{"compound": "SrMgIn3", "space_group": "I-4m2", "system": "pair: In Mg", "method": "PET-MAD, in a cluster expansion on structures that the potential relaxed and DFT didn't", "remark": "not scaled to DFT", "E_ord (MLIP-CE, scaled to DFT) [meV/atom]": 62}